formula, symmetry, case, functional, remark, result
orthorhombic TiZrBa2O6, Amm2, "neutral Zr(Ba) center, supercell of 30 atoms", DFT (PBEsol), "doubtful: the moment doesn't fit the electron count, so bands are partly filled on this k-mesh", total spin moment per cell 0.765 μ_B; maximum site-projected spin moment 0.417 μ_B
orthorhombic Au2Rb5CsGe8, Pmm2, -, DFT-LDA, -, E_f -0.32 eV/atom
GeSi3O8, Cmmm, "Al substituting for Si (site 2 of 2), 1 in 6", DFT-LDA, doubtful: it includes the strain energy of another functional's geometry, energy of substitution 1.18 eV
Y2Te2S, -, "neutral Y vacancy in a sheet, 35-atom cell", DFT (PBE), -, calculated ε(lowest unoccupied) − ε(highest occupied) 0.000 eV; calculated largest spacing between adjacent energy levels near the Fermi level 0.202 eV
tetragonal CuCoV, I4mm, -, DFT-LDA, doubtful, density of states within about 0.2 eV of the Fermi energy 1.158 states/eV per atom
tetragonal WGeSi, I4mm, "In(Si) center, 20% In doping", r2SCAN+SOC, -, density of states within about 0.4 eV of the Fermi energy 0.256 states/eV per atom
monoclinic Al2In2PAs3(010) surface, Cm, 8.2 Å thick film, DFT (PBEsol), -, E_vac − E_CBM 4.11 eV
wolframite-type TaScO4, -, "neutral Ta(Sc) center, 24 atoms per supercell, pure elements as reference", RPBE, doubtful: it includes the strain energy of another functional's geometry, ΔE_f 4.67 eV
HfTi2N3, P-3m1, "(10-10) surface, 7.9 Å film", DFT-LDA, "doubtful: the average over energy may be far from the value at the Fermi level itself, and can even change the other way", density of states within about 0.2 eV of the Fermi energy 0.510 states/eV per atom
hexagonal GdH3O3(0001) surface, P63/m, 3.6 Å thick film, DFT (PBE), -, E_vac − E_CBM 1.56 eV
TiNbSi4, F222, "neutral Si vacancy (10-fold site), 36-atom cell, from the pure elements", r2SCAN meta-GGA, -, ΔE_f 2.33 eV
monoclinic Sn2GeSiO8, P2/m, "neutral V(O) center (next to 1 Ge and 2 Sn), 48 atoms per supercell, pure elements as reference", MACE-MPA-0 (machine-learned potential), -, ΔE_f 3.93 eV
geikielite (TiMgO3), -, "(11-20) facet, 10.1 Å thick film", DFT (PBEsol), -, E_vac − E_CBM 3.94 eV
Pd5Au3, I4/mmm, -, EAM (force field), -, cell volume per atom 15.6 A^3/atom
monoclinic SiGe2N4, P21/m, "neutral V(Si) center, supercell of 28 atoms", revPBE+D3(BJ), -, total spin moment per cell 4 μ_B; maximum site-projected spin moment 0.613 μ_B
CoCu, P-6m2, "(11-20) surface, 7.5 Å film", DFT (PBE), -, magnetic moment per atom 0.83 Bohr magnetons per atom
SrPtZnGa, R3m, -, DFT (PBEsol), -, density of states within about 0.2 eV of the Fermi energy 0.442 states/eV per atom; average v_F 6.127 10⁵ m/s; Voigt–Reuss–Hill shear modulus 28.05 GPa; modulus of elasticity (Hill average) 73.84 GPa; C11 154.0 GPa; C12 77.76 GPa
orthorhombic ordered PtGe0.5Si0.5(100) surface, Pmn21, 5.5 Å thick film, DFT (PBE), -, nearest-neighbor distance averaged over all atoms 2.427 Å; slab thickness between the outermost nuclei 3.809 Å; shortest nearest-neighbor distance 2.388 Å
rhombohedral NiS, -, "neutral Ni(S) center, Ni-rich environment, 30 atoms per supercell", DFT (PBEsol), -, ΔE_f 1.34 eV
Sb2OTe2, C2/m, "sheet, 1 layer", PBE+D3(BJ), -, E_vac − E_CBM 3.75 eV
Si3H, -, "sheet, with Cl for the outermost H", HSE06@PBE, -, E_vac − E_CBM 4.51 eV
trigonal Zr2HfN3(10-10) surface, P-3m1, 11.1 Å thick film, DFT (PBEsol), -, electron work function 3.81 eV
CuAl, -, "thin film exposing the (110) face, with a thickness of about 8 Å", DFT (PBEsol), -, unit cell dimension a 3.354 Å; lattice parameter b 3.949 Å; nearest-neighbor distance averaged over all atoms 2.561 Å; thickness d from the bottommost to the topmost atom 6.158 Å
Na2BiSbO6, R3, "Mg substituting for Na (site 2 of 2), 1 in 8", DFT (PBEsol), doubtful: it includes the strain energy of another functional's geometry, energy of substitution -1.83 eV